Crystal  Space group  System  Theory  Remark  Result
AlTiSiN  P63mc  (10-10) surface, 4.9 Å film  r2SCAN  doubtful: the gap is so narrow that the bands may be crossed or inverted  theoretical smallest direct gap 0.191 eV
(010) Hf3Rh2CuGaAl2 surface  Amm2, No. 38  18.5 Å thick film  HSE06  doubtful  density of states within about 0.2 eV of the Fermi level 0.298 states/eV per atom